DFT results

[DFT (r2SCAN)] BiRh₄Y (space group F4̄3m): colour CIELAB (L*) = 84, colour CIELAB (a*) = 0.00, colour CIELAB (b*) = 8, colour CIELAB (C*) = 8
[r²SCAN+rVV10] C13H9ClF5N (space group Pc): electrons per atom (filled shells, Cl 3p) = 5.7, band centre from the valence band top (filled shells, Cl 3p) = -0.26 eV, electrons per atom (filled shells, F 2p) = 5.2, band centre from the valence band top (filled shells, F 2p) = -6.04 eV
[DFT (r2SCAN)] ZnPd₆Zr (space group P4/mmm): plasma frequency = 4.08 eV, rms Fermi velocity = 3.75 ×10⁵ m/s, resistivity times mean free path = 13.6 ×10⁻¹⁶ Ω m², lowest plasma frequency = 3.17 eV, highest plasma frequency = 4.47 eV, resistivity times mean free path along best axis = 12.2 ×10⁻¹⁶ Ω m²
[r²SCAN+rVV10] AcCe₂Rb₃S₆ (space group C2/m): electrons per atom (filled shells, Rb 4p) = 6.0, band centre from the valence band top (filled shells, Rb 4p) = -11.72 eV, electrons per atom (filled shells, Ce 5d) = 1.7, electrons per atom (filled shells, Ce 4f) = 1.2, band centre from the valence band top (filled shells, Ce 4f) = -0.25 eV, electrons per atom (filled shells, Ac 6d) = 1.7
[DFT (r2SCAN)] IrSrGe (space group P2₁3): mean Bader charge (Sr) = 1.41 e, mean Bader charge (Ir) = -1.40 e, mean Bader charge (Ge) = -0.01 e
[r²SCAN+rVV10] La2PdAs (space group Cmcm): formation energy = -1.3 eV per atom
[DFT (r2SCAN)] Ir₂NbTa (space group P4/mmm): shear modulus = 112 GPa, Young's modulus = 297 GPa, Poisson ratio = 0.33, density = 17.2 g/cm³, hydrostatic bulk modulus = 283 GPa, universal anisotropy index = 0.78
[DFT (r2SCAN)] Ni₂Ti₅Ge (space group I4/mcm): wavelength (dip in reflectance) = 520 nm, reflectance (dip in reflectance) = 49 %